{"formula": "Mg5(PO4)3F", "sg": "P63/m", "xc": "r2SCAN", "r2SCAN electronic dielectric constant": 2.63}